Simulation summary

Q: What does r2SCAN give for In2O3 (Ia-3) with Cl on 2.08% of the O sites (9.5×10²⁰ cm⁻³) (periodic array of neutral dopants, at the undoped r2SCAN lattice, no spin-orbit coupling) (remark: not checked against measurements)?
A: The shift of the valence band maximum on doping, referenced to the host atomic cores is -0.033 eV, the spectral weight PKm(k) of the valence band edge state is 97 %, the fraction of the valence band edge state on chlorine is 0.7 %, the ΔE_CBM (doped minus undoped, host cores aligned) is -0.016 eV, the retained spectral weight at the conduction band minimum (CBM) is 98 % and the Cl contribution to the conduction band minimum is 0.8 %.

Q: What does LAK on r2SCAN geometries give for a Zn atom (bonded to 4 O at 1.98 to 2.05 Å) in amorphous ternary oxide containing indium and zinc in a mole ratio of 1 to 3 (defect-free quenched configuration #2) (remark: such values missed their lab check; a learned potential made the glass)?
A: The C_Q (e²qQ/h) of ⁶⁷Zn is -14.1 MHz.

Task: estimate the rev-vdW-DF2//r2SCAN+rVV10 result for the reaction O-H* + SiMe2(NMe2)2 → O-SiMe2(NMe2)* + HNMe2 (first ligand exchange) on amorphous SiO₂ with 4.1 OH/nm² (slab model with a 1.45 nm² lateral cell) (remark: r2SCAN+rVV10 missed its lab check on barriers; a higher saddle may lie on the way; one patch of a glass that a learned potential made; the saddle covers only a later part of the step).
Answer: activation barrier from the start of the path 0.65 eV and transition-state energy relative to the separated reactants -0.66 eV

Q: What does scalar-relativistic r2SCAN give for a neutral P atom interacting with a neutral In atom in vacuum (CM-frame energies, classical scattering off the repulsive wall of the lowest electronic state found) (remark: not checked against measurements)?
A: The diffusion cross section at 100 eV is 3.87 Å², the diffusion cross section at 300 eV is 2.37 Å², the diffusion cross section at 1000 eV is 1.25 Å² and the diffusion cross section at 3000 eV is 0.600 Å².